Computed values

According to PBEsol, HfTi$_2$C$_3$ (Immm) has a density of states within about 0.4 eV of the Fermi level of 0.162 states/eV per atom, a Drude plasma energy (mean over directions) of 3.499 eV, a resistivity times mean free path, ρλ (mean over directions) of 24.86 10⁻¹⁶ Ω m² and an energy of mixing from TiC and HfC in the Fm-3m structure of 49.15 meV/atom.
At the PBE level, Sc$_{\mathrm{Ti}}$ in TiRuNiAl (P4mm) (25% Sc-doped) shows a density of states within about 0.4 eV of the Fermi level of 0.392 states/eV per atom.
According to MS2, OsFeSb$_3$As (Pm) has a density of states within about 0.4 eV of the Fermi level of 0.200 states/eV per atom.
According to r2SCAN, Sr$_{\mathrm{La}}$ in LaPd$_2$Ge$_2$ (I4/mmm) (1/5 substitution) has a density of states within about 0.4 eV of the Fermi level of 0.547 states/eV per atom.
According to LDA, Si$_4$GeC$_3$ (P-43m) (remark: doubtful) has a density of states within about 0.4 eV of the Fermi level of 0.096 states/eV per atom.
According to r2SCAN+D3(BJ), S (Pbam) has a density of states within about 0.4 eV of the Fermi level of 0.414 states/eV per atom.
According to r2SCAN, Hf$_5$ZrN$_6$ (P-6m2) has a density of states within about 0.4 eV of the Fermi level of 0.233 states/eV per atom.
At the r2SCAN level, Ni$_3$C (R-3c) shows a density of states within about 0.4 eV of the Fermi level of 0.562 states/eV per atom.